Compound & Space group & Theory & Formation enthalpy [eV/atom] & lab value \\
\hline
calcite-type SrCO3 & R-3c & r2SCAN meta-GGA & -2.41 & SrCO3 (strontianite, Pnma): formation enthalpy = -1218.7 kJ/mol (298 K) \\
MgRh2Ge & Fm-3m & r2SCAN meta-GGA & -0.64 & - \\
Ga4SnO7 & Pmn21 & r2SCAN meta-GGA & -1.88 & - \\
ScMn2Ga5 & P4/mmm & r2SCAN meta-GGA & -0.34 & - \\
Mg5Au4Ge & P4/mmm, tetragonal & r2SCAN meta-GGA & -0.49 & - \\
Sc4Zr3O12 & P-1 & r2SCAN meta-GGA & -3.78 & - \\
spinel CoGa2O4 & - & HSE06 hybrid DFT & -1.87 & - \\
CaSbO2I & P21/m & r²SCAN+rVV10 & -2.04 & - \\
CuV2O6 & P-1 & HSE06 hybrid DFT & -2.03 & - \\
Sc4SbS3 & P63/mmc, hexagonal & r2SCAN meta-GGA & -1.84 & - \\
Ag2MgSiTe4 & I-42m, tetragonal & r²SCAN+rVV10 & -0.29 & - \\
Fe8Co & I4/mmm, tetragonal & r2SCAN meta-GGA & -0.06 & - \\
Ti3MoRh2 & P4/mmm, tetragonal & r2SCAN meta-GGA & -0.65 & - \\
Ni2TiAl & Fm-3m, cubic & r2SCAN meta-GGA & -0.64 & - \\
Mn2FeCoP2 & Pmc21 & r2SCAN meta-GGA & -0.58 & - \\
EuPdH3 & Pm-3m, cubic & r2SCAN meta-GGA & -0.59 & - \\